compound, symmetry, theory, result
TiNbSn intermetallic, #63, DFT (r2SCAN), ρλ along the worst axis 43.0 ×10⁻¹⁶ Ω m²
ZrMn3Rh4 intermetallic, #229, DFT (r2SCAN), net magnetic moment μ 1.71 μ_B/atom
Na3LaCe2S6, C2/m, r2SCAN+rVV10 shifted to the HSE06 gap, "lowest photon energy with direct absorption coefficient α_dir ≥ 1 μm⁻¹ 2.91 eV; calculated offset of the absorption onset above the band gap 0.06 eV; lowest photon energy with direct absorption coefficient α_dir ≥ 10 μm⁻¹ 5.33 eV; 589 nm absorption coefficient due to k-conserving transitions 0.00 per μm; ideal solar cell efficiency η (thickness L = 0.5 μm, direct absorption) 5.1 %"
Mn2NbV3O12, C2/m, r2SCAN+U, net magnetic moment μ 0.56 μ_B/atom
LaInBi2 intermetallic, #123, r2SCAN+rVV10, reflectance at 450 nm 57 %; reflectance at 550 nm 60 %; reflectance at 633 nm 65 %; reflectance at 650 nm 65 %
C3H9IN6O, #2, r2SCAN+rVV10, density of states effective mass for electrons 6.6 m₀; conduction band effective density of states Nc at 300 K 4.2e+20 cm⁻³; spacing of the two lowest CBs 0.11 eV; hole effective mass mh* 32 m₀; density-of-states mass md* for holes 16 m₀; effective DOS Nv (T = 300 K) 1.6e+21 cm⁻³
RbNaZn2Br6, C2/c, r2SCAN+rVV10, electron m* at 2° relative to the a axis 0.37 m₀; effective electron mass at 2° to the ab-plane normal 0.42 m₀; b-axis electron effective mass 0.50 m₀
Rh3Ga2Al intermetallic, #123, DFT (r2SCAN), mean atomic volume 13.4 Å3/atom